DFT results

crystal	system	method	remark	result
bare TiN(100)	inhibitor layer of acetic acid (bound by AcOH → C2H3O2* + ½ H2), 1.78 nm² cell	RPBE//r2SCAN+rVV10	r2SCAN+rVV10 missed its lab check on layers' densities and losses	full-layer coverage, until sites run out or further molecules gain over 1.5 eV less than the first 5.6 molecules per nm²
bare Mo(110)	inhibitor layer of hexanethiol (bound by HexSH → C6H13* + S* + ½ H2), 1.54 nm² cell	rev-vdW-DF2//r2SCAN+rVV10	r2SCAN+rVV10 missed its lab check on layers' densities and losses; the first product reacted further; this form may be reached only by further steps	full-layer coverage, until sites run out or further molecules gain over 1.6 eV less than the first 2.6 molecules per nm²
bare Ru(0001) surface	inhibitor layer of 1,3-dimethylimidazol-2-ylidene (bound by IMe → C5H7N2* + ½ H2), lateral cell area: 1.57 nm²	r2SCAN+rVV10	this method missed its lab check on layers' densities and losses	full-layer coverage, until sites run out or further molecules gain over 2.0 eV less than the first 3.8 molecules per nm²
amorphous HfO2 surface bearing 6.7 OH groups per nm²	inhibitor layer of butyltrihydroxysilane (bound by Si(nBu)(OH)3 + OH* → SiC4H11O3* + H2O), lateral cell area: 1.19 nm²	r2SCAN+rVV10	this method missed its lab check on layers' densities and losses; one patch of a glass that a learned potential made; sensitive to the site; some protons have moved	full-layer coverage, until sites run out or further molecules gain over 1.3 eV less than the first 4.2 molecules per nm²
bare Cu(111) surface	inhibitor layer of ethanethiol (bound by EtSH → C2H5S* + ½ H2), lateral cell area: 1.48 nm²	r2SCAN+rVV10	this method missed its lab check on layers' densities and losses	full-layer coverage, until sites run out or further molecules gain over 1.0 eV less than the first 6.1 molecules per nm²
amorphous SiO2 with 4.1 OH per nm²	inhibitor layer of imidazole (bound by imidazole → imidazole*), 1.45 nm² cell	optB88-vdW//r2SCAN+rVV10	r2SCAN+rVV10 missed its lab check on layers' densities and losses; one patch of a glass that a learned potential made; the slab has a lower form; this layer may not form	full-layer coverage, until sites run out or further molecules gain over 0.5 eV less than the first 4.1 molecules per nm²